First-principles data

| Compound | System | Functional | Remark | Result |
|---|---|---|---|---|
| the (60-61) twin boundary in WC-type TaN | - | r2SCAN + Landauer transport | this method missed its lab check on pure metals' clean boundaries; a lower structure may exist; sensitive to the cell, as the crystal has few channels | specific resistance 360 fΩ m²; average reflection probability R 92.6 %; Landauer conductance per unit area 0.002570 ×10¹⁵ S/m² |
| [1-210](20-21) symmetric tilt GB (tilt axis, then GB plane) in hcp Hf | - | LAK + Landauer transport | the same calculation in r2SCAN missed its lab check | specific resistance 1.83 fΩ m²; average reflection probability R 48.1 %; Landauer conductance per unit area 0.2633 ×10¹⁵ S/m² |
| bcc V/bcc W interface with both crystals (110)-oriented, V below | listed bottom to top, common cell with 9:8 surface unit cells, peak strain 0.1%, successive crystals' close-packed directions rotated 19° | LDA + Landauer transport | the same calculation in r2SCAN missed its lab check; an idealized interface; its magnetic state is unsure | specific resistance 1.23 fΩ m²; mean reflection coefficient for electrons arriving from the bottom V layer 76.8 %; 1 − T̄ for electrons incident from the upper W (T̄ = mean transmission probability) 45.7 %; Landauer conductance per unit area 0.4993 ×10¹⁵ S/m² |
| Σ41 (540)[001] symmetric tilt grain boundary in fcc Au | - | LAK + Landauer transport | the same calculation in r2SCAN missed its lab check; may depend on the cell's size | specific resistance 0.0954 fΩ m²; average reflection probability R 7.93 %; Landauer conductance per unit area 0.8310 ×10¹⁵ S/m² |